Simulation summary

formula, symmetry, case, method, remark, result
Ti3AlC, R-3m, "substitutional Sn impurity at the Al site, 1 in every 7 substituted", DFT-PBEsol, -, D(E) averaged from about 0.4 eV below to about 0.4 eV above E_F 0.709 states/eV per atom
Sn3Ge5, Cm, "substitutional Sb impurity at the Sn site (site 3 of 3), 1 in every 12 substituted", DFT-r2SCAN, -, D(E) averaged from about 0.4 eV below to about 0.4 eV above E_F 0.164 states/eV per atom
Ag3BrI2 (010) surface, Imm2, 13.5 Å slab, HSEsol, doubtful: it includes the strain energy of another functional's geometry, γ_surf 0.15 J m-2
In7GaSe8, -, "neutral In vacancy (site 3 of 3) in a sheet, vs. pure elements, 32 atoms/cell", r2SCAN+D3(BJ), doubtful: it includes the strain energy of another functional's geometry, energy of formation 2.76 eV